DFT results

missing O atom with 2 H atoms added, near the boundary of amorphous Al2O3 on amorphous InGaZnO4, a-InGaZnO4 side of interface 2, d = 1.6 Å by HSE06 hybrid DFT (remark: one site in one model; includes a wider rearrangement of the stack; a lower structure may be missing; the passivant doesn't stay bonded at the defect; a nearby site is lower; a lower state of another sort isn't counted; an unsure charge correction; not checked against measurements) -> binding energy (positive if bound) relative to 2 free H atoms (Fermi level at the VBM of amorphous InGaZnO4) 9.96 eV, binding energy (positive if bound) relative to 2 free H atoms (Fermi level at mid-gap of amorphous InGaZnO4) 7.33 eV
an O vacancy with added 2 H near the interface of amorphous SiO2 on amorphous InGaZnO4 (model 2), 6.6 Å into the amorphous InGaZnO4 from interface 1 by HISS (remark: one site in one model; a nearby site is lower; a lower state of another sort isn't counted; a lower structure may be missing; the passivant doesn't stay bonded at the defect; includes a wider rearrangement of the stack; an unsure charge correction; not checked against measurements) -> binding energy (positive if bound) relative to 2 free H atoms (Fermi level at the VBM of amorphous InGaZnO4) 15.57 eV, binding energy (positive if bound) relative to 2 free H atoms (Fermi level at mid-gap of amorphous InGaZnO4) 12.01 eV
V_O with 2 added H near the m-HfO2(001)/a-SiO2 interface, distance to interface 2 = 0.5 Å, in m-HfO2 by HSE06 hybrid DFT (remark: one site in one model; includes a wider rearrangement of the stack; the passivant doesn't stay bonded at the defect; a nearby site is lower; a lower state of another sort isn't counted; not checked against measurements) -> binding energy (positive if bound) relative to 2 free H atoms (Fermi level at the VBM of monoclinic HfO2) 10.24 eV
an O vacancy with added 2 H near the interface of amorphous Al2O3 on amorphous InGaZn4O7, 2.2 Å into the amorphous InGaZn4O7 from interface 1 by r2SCAN meta-GGA (remark: one site in one model; a lower structure may be missing; not checked against measurements) -> binding energy (positive if bound) relative to 2 free H atoms (charge +2 before and after) 6.16 eV